[RPBE ΔSCF on r2SCAN+rVV10 geometries] p(2×1)-O/Mo(110) (0.5 ML, threefold hollow), surface Mo atom (bonded to O and 10 Mo, and to O of the adsorbate; 1.1 Å below the adsorbate-free surface's top heavy atom) beside intact adsorbed iPrOH, adsorbed at an areal density of 0.89/nm²: Mo 3d5/2 BE (vs. EF, one-point calibration to experiment) = 228.14 eV, EB(Mo 3d5/2) − EB(substrate Mo 3d5/2) = 0.24 eV